Simulation summary

* polar orthorhombic (Pca21) ZrO₂ with Ca on 3.12% of the cation sites and compensating vacancies on 1.56% of the O sites, clamped to the polar phase's (111) plane at +1% biaxial strain, in its own lowest orientation, one quasi-random Zr31CaO63 cell: DFT (LDA) (remark: not checked against measurements) energy relative to the polar o-phase (Pca2_1) film 0.0 meV per formula unit
* SiO2 on Si(001) under 1.5% biaxial tension, O atom (bonded to 3 Si at 1.75 to 1.92 Å; 2.6 Å from the defect's centre; 1.6 Å into the Si from the interface) at interstitial H (charge +1; 0.4 Å into the amorphous SiO2 from the interface) in a stack: HSE06 ΔSCF (remark: atoms' shifts narrowly missed their lab check; one small model of the interface; includes a wider rearrangement of the stack; includes this model's interface dipole) O 1s CLS vs. mean BE inside defect-free a-SiO₂ 0.46 eV
* elementary step N₂H₄* → NH₂NH* + H* on O-covered Mo(110) with 8.0 preadsorbed O atoms per nm², 1.12 nm² cell: r²SCAN+rVV10//rev-vdW-DF2 (remark: the same calculation in rev-vdW-DF2 missed its lab check on clean surfaces' barriers; the barrier may be too high, as the path starts above the reactants' lowest state) activation energy (Ea) relative to the adsorbed reactant state 1.04 eV, reverse reaction barrier with respect to separately adsorbed products 1.88 eV, ETS(covered) − ETS(clean), both relative to the gas phase 0.46 eV
* rhodium (space group No. 225), vacancy-trapped oxygen, O next to 3 Rh, including the vacancy's formation, O taken from O2 gas: r²SCAN+rVV10 on rescaled r²SCAN geometries (remark: not checked against measurements) heat of solution without zero-point correction 1.37 eV, dissolution energy with r2SCAN zero-point correction 1.39 eV
* clean TiN (100) facet, (1-ethyl-1,4-cyclohexadiene)(ethylbenzene)ruthenium adsorbed on a full inhibitor layer of bis(dimethylamino)dimethylsilane (bound by SiMe2(NMe2)2 → SiC4H12N* + C2H6N*; 1.1 per nm²), less one molecule per cell,, 1.78 nm² cell: transition-state theory on optB88-vdW//r²SCAN+rVV10 (remark: not checked against measurements; with estimated vibrations) kB T² d ln k_des/dT for molecular desorption at 250 °C 1.31 eV, log10(k_des/s⁻¹) for molecular desorption at 150 °C 2.6, log10(k_des/s⁻¹) for molecular desorption at 250 °C 5.6, log10(k_des/s⁻¹) for molecular desorption at 350 °C 7.6
* isolated system of one neutral selenium atom and one neutral xenon atom, lowest electronic state found, spin-unrestricted: scalar-relativistic ωB97M-V (remark: unlike r2SCAN's) excess of α over β electrons at an interatomic distance of 0.45 Å 2
* near-interface H interstitial in GeO₂/Ge(001), 1.7 Å into the amorphous GeO2 from interface 1, bonded to 1 O at charge +1, bonded to 1 H at charge -1: DFT (r2SCAN) (remark: one site in one model; one charge is only metastable; its rebonding leaves an atom further out short of a bond; the defect moves or rebonds away from this site; the H stays a proton, with its electrons on the stack's own atoms; its depth differs with its charge; the same calculation in HSE06 missed its lab check) ε(0/-1) − E_VBM, Ge -0.10 eV
* β-phase Si₃N₄(0001) with 6.0 nm⁻² OH and 6.0 nm⁻² NH, with 4.0 nm⁻² OH exchanged for Cl, reaction OH(surface) + 1/2 Cl2(g) → Cl(surface) + 1/2 O2(g) + 1/2 H2(g), 1.50 nm² cell: rev-vdW-DF2//r²SCAN+rVV10 (remark: not checked against measurements; the starting surface has a lower form) integral reaction energy at this coverage, averaged from zero coverage 1.79 eV
* polar orthorhombic (Pca21) HfO2 with Al on 12.5% of the cation sites, Ce on 6.25% of the cation sites and compensating vacancies on 3.12% of the O sites, stress-free, one quasi-random Hf26Al4Ce2O62 cell, uniform polarization reversal with the polar and spacer layers swapping roles: DFT (r2SCAN) (remark: the same calculation in r2SCAN+rVV10 missed its lab check; real films switch at far lower fields) intrinsic coercive field from the maximum slope of the switching path, forward 7.0 MV/cm, intrinsic coercive field from the maximum slope of the switching path, backward 3.8 MV/cm
* gas-phase oxidative addition Ru(PhEt) + HI → RuH(PhEt)I, PhEt: ethylbenzene: ωB97X-D3(BJ) iodine–hydrogen distance across the broken bond in the product 2.92 Å, MBO(I···H) for the cleaved bond in the product 0.02, newly formed Ru–I bond distance in the product 2.57 Å, MBO of the newly formed Ru–I bond in the product 0.98, newly formed Ru–H bond distance in the product 1.60 Å, MBO of the newly formed Ru–H bond in the product 0.91
* the gas-phase dissociative electron attachment e⁻ + AlCl(OH)2 → Al(OH)2 + Cl⁻: ωB97M-V//ωB97X-D3(BJ) (remark: not checked against measurements) 0 K thermochemical limit for the reaction 1.59 eV
* amorphous Al₂O₃ film on amorphous InGaZn₄O₇, O atom (bonded to 4 Zn at 1.91 to 2.10 Å; 6.5 Å into the amorphous InGaZn4O7 from the interface) in a stack: hybrid DFT (HSE06) (remark: one small model of the interface) ground-state intrinsic atomic orbital charge q_IAO of O -1.39 e